hybrid DFT (HSE06) run on Ruddlesden-Popper Ba2SnO4 [I4/mmm], (110)-oriented surface, outermost layer a half-occupied layer of O, subsurface Ba2SnO2, from the bulk band edges finished: electron affinity (EA) = 2.19 eV
DFT (r2SCAN) run on monoclinic La2GaN3 [C2/c], (001)-oriented surface, outermost layer N, subsurface La, from the bulk band edges finished: electron affinity (EA) = 2.10 eV
DFT (r2SCAN) run on Sr2Cu2ZnO2S2 [I4/mmm], (001) surface, ending in half a plane of Cu over S, from the bulk band edges finished: electron affinity (EA) = 2.88 eV
hybrid DFT (HSE06) run on triclinic C12H12Br3N2Sb [P-1], (001)-oriented surface, outermost layer Br, subsurface HBr, from the bulk band edges finished: electron affinity (EA) = 2.81 eV
r2SCAN+rVV10 run on C26H28CdN4O8 [P-1], (10-1) surface, ending in H (out of HO) over H (out of CH3), C, CH, C (out of CH), H (out of CH), C, CH2 (out of CH3), O, H, CH, O (out of HO) and CH4N, from the bulk band edges finished: electron affinity (EA) = 2.58 eV
DFT (r2SCAN) run on tetragonal NaLaTiO4 [P4/nmm], (001)-oriented surface, outermost layer Na, subsurface O, from the bulk band edges finished: electron affinity (EA) = 2.12 eV
hybrid DFT (HSE06) run on C12H8Ca2O6 [P21/c], (010) surface, ending in H over HO2, from the bulk band edges finished: electron affinity (EA) = 2.79 eV
hybrid DFT (HSE06) run on α-SrCN2, (010)-oriented surface, outermost layer SrCN2, subsurface SrCN2, from the bulk band edges finished: electron affinity (EA) = 0.24 eV
DFT (r2SCAN) run on rhombohedral Sc7Cl12 [R3], (11-20)-oriented surface, outermost layer Cl, subsurface Cl and Cl, from the bulk band edges finished: electron affinity (EA) = 3.75 eV
DFT (r2SCAN) run on hexagonal SrScSi4N7 [P6_3mc], (10-10)-oriented surface, outermost layer N, subsurface SrSi (out of SrScSi), 2 N, Sc (out of SrScSi), 2 Si, 2 N and Si2N3, from the bulk band edges finished: electron affinity (EA) = 0.83 eV
hybrid DFT (HSE06) run on tetragonal MgCdSi2As4 [I-4], (001)-oriented surface, outermost layer a half-occupied layer of CdSi, subsurface 2 As, from the bulk band edges finished: electron affinity (EA) = 3.19 eV
hybrid DFT (HSE06) run on cubic PbTiO3, (211)-oriented surface, outermost layer a half-occupied layer of O, subsurface PbTiO, from the bulk band edges finished: electron affinity (EA) = 3.88 eV
hybrid DFT (HSE06) run on monoclinic Ca4Al2Si2O11 [C2], (100)-oriented surface, outermost layer Ca, subsurface a half-occupied layer of O and O, from the bulk band edges finished: electron affinity (EA) = 0.04 eV
hybrid DFT (HSE06) run on orthorhombic Na2Mg2FeH8 [Pbam], (100)-oriented surface, outermost layer 2 H, subsurface H, from the bulk band edges finished: electron affinity (EA) = 1.43 eV
DFT (r2SCAN) run on orthorhombic BaNb2O6 [Pbam], (100)-oriented surface, outermost layer O, subsurface O and O, from the bulk band edges finished: electron affinity (EA) = 3.39 eV
hybrid DFT (HSE06) run on hexagonal MgCN2 [P6_3/mmc], (10-11)-oriented surface, outermost layer a half-occupied layer of Mg, subsurface N, from the bulk band edges finished: electron affinity (EA) = 0.24 eV